DFT results

Q: What does PBE+D3(BJ) give for Ga2SeS [P-6m2] (-1% biaxial strain in the (0001) plane)?
A: The strain-induced change in total energy is 2.017 meV/atom and the half-trace of the in-plane stress tensor (compression negative) is -1.277 GPa.

Q: What does PET-OMat-S+D3(BJ) (machine-learned potential) give for ordered WS1.2Se0.8 [Cm] (-2.4% biaxial strain in (001), no Poisson relaxation)?
A: The strain-induced change in total energy is 12.01 meV/atom and the half-trace of the in-plane stress tensor (compression negative) is -4.675 GPa.

Task: estimate the MACE-MPA-0 (machine-learned potential) result for ordered Ba0.5Sr0.5ZrO3 [Pmm2] (uniaxially strained by -2.4% along [001]).
Answer: strain-induced change in total energy 6.422 meV/atom and uniaxial stress σ (positive in tension) -5.680 GPa

Task: estimate the PET-MAD-S 1.6 (machine-learned potential) result for ordered Zr0.4Ti0.6N [R-3m] (-0.5% (0001) biaxial strain).
Answer: strain-induced change in total energy 0.617 meV/atom and half-trace of the in-plane stress tensor (compression negative) -1.904 GPa

Task: estimate the rev-vdW-DF2 result for ordered Sn0.5Ge0.5Se [Pmn21] (-1.5% (010) biaxial strain).
Answer: strain-induced change in total energy 3.380 meV/atom and half-trace of the in-plane stress tensor (compression negative) -1.400 GPa

Task: estimate the WC result for MgZnO2 [P4/mmm] (+2% biaxial strain in the (001) plane).
Answer: strain-induced change in total energy 5.953 meV/atom and half-trace of the in-plane stress tensor (compression negative) 4.942 GPa

Q: What does PET-OMAD-S (machine-learned potential) give for ordered HfSn0.5Si0.5O4 [I-4m2] (-3% (001) biaxial strain)?
A: The strain-induced change in total energy is 25.13 meV/atom and the half-trace of the in-plane stress tensor (compression negative) is -11.88 GPa.

Q: What does PET-MAD-S 1.6+D3(BJ) (machine-learned potential) give for marcasite FeS2 [Pnnm] (uniaxially strained by -0.8% along [001])?
A: The strain-induced change in total energy is 0.756 meV/atom and the uniaxial stress σ (positive in tension) is -2.318 GPa.